| crystal | symmetry | case | method | remark | near-Fermi-level density of states (DOS, window half-width ≈ 0.4 eV) [states/eV per atom] |
|---|---|---|---|---|---|
| triclinic LiO8 | P-1 | K_Li center, 1 of 4 replaced | r²SCAN+D3(BJ) | doubtful: the average over energy may be far from the value at the Fermi level itself, and can even change the other way | 0.287 |
| Ti2S3 | P-31c | - | GFN1-xTB (tight binding) | - | 2.430 |